First-principles data

cubic GaAs, bromine-on-arsenic substitution; HSE06 hybrid DFT; distance from the Br atom to its nearest neighbour, Ga (charge +1) 2.68 Å; displacement of the Br atom from the lattice site (charge +1) 0.10 Å
α-Ga$_{2}$O$_{3}$ (R$\bar{3}$c), bromine-on-oxygen substitution; HSE06 hybrid DFT; distance from the Br atom to its nearest neighbour, Ga (charge +1) 2.28 Å; displacement of the Br atom from the lattice site (charge +1) 0.18 Å